Compound  Space group  Functional  Remark  net magnetic moment μ [Bohr magnetons per atom]
zirconium titanium nitride (Zr3TiN4)  Cmmm, orthorhombic  r2SCAN meta-GGA  -  0.00
Ni2PtSn4 intermetallic  R-3m, rhombohedral  r²SCAN+rVV10  -  0.00
barium mercury sulfide (Ba2HgS3)  Pnma, orthorhombic  r2SCAN meta-GGA  -  0.00
Pd72AuSi23  P1  r2SCAN meta-GGA  -  0.00
hexagonal delafossite silver ferrite  -  r²SCAN+U  -  0.00
La24BiIn7O48  Cm  r²SCANh  -  0.00
Mg8Ge8As12P3N  C2, monoclinic  r²SCANh  -  0.00
ThPt2Al2 intermetallic  P4/nmm, tetragonal  r2SCAN meta-GGA  the magnetic order is undecided  0.05
GdCo2B2C  I4/mmm, tetragonal  r2SCAN meta-GGA  -  0.00
bismuth copper palladium sulfide (BiCuPdS3)  P212121, orthorhombic  r²SCAN+rVV10  -  0.00
Ba2PdGa  R3m  r²SCAN+rVV10  the magnetic order is undecided  0.19
calcium vanadium oxide (CaV3O8)  P21/m, monoclinic  r²SCANh  the magnetic order is undecided  0.08